DFT (LDA) run on NiCu6Al in P4/mmm (remark: doubtful: it includes the strain energy of another functional's geometry) finished: formation energy = -0.1 eV/atom
DFT (LDA) run on SnCdPb₂Se₂S₂ in Pm, monoclinic (remark: doubtful: it includes the strain energy of another functional's geometry) finished: formation energy = -0.6 eV/atom
WC run on SnCdMg₂Se₄ in Pmm2, orthorhombic finished: formation energy = -0.9 eV/atom
DFT-r2SCAN run on Pd5Al3 in Cmmm finished: formation energy = -0.8 eV/atom
DFT-HSE06 run on Hg₃BeS₄ in P-43m, cubic finished: formation energy = -0.4 eV/atom
DFT-r2SCAN run on NiCoBa₂N₂ in Pmmm, orthorhombic (remark: doubtful: it includes the strain energy of another functional's geometry) finished: formation energy = -0.5 eV/atom
DFT-r2SCAN run on VBBiO in P4/nmm, tetragonal finished: formation energy = -0.3 eV/atom
DFT-PBEsol run on Ge3Sn2Se5 in I4/mmm finished: formation energy = -0.3 eV/atom